Compound & Case & Method & Remark & E_seg vs. substitutional solute in bulk NiAl (E_seg < 0: segregation favored) [eV] \\
\hline
NiAl (CsCl prototype), Σ3 (112)[11̄0] symmetric tilt grain boundary, Mo on Ni site & substituting for Ni 2.4 Å from the boundary plane, one solute atom per 0.80 nm² & r2SCAN & not checked against measurements & -0.06 \\
P substituting for Ni at the coincidence interface of NiAl(110) with O-terminated α-quartz SiO2(0001) & substituting for Ni 1.3 Å from the interface plane, one solute atom per 1.74 nm², matched at 15:8 surface cells, rotated by 30°, SiO2 strained by 2.9% and 0.8% & r2SCAN & not checked against measurements; an idealized interface, with no sites tried inside the SiO2; the partner has distorted & -2.73 \\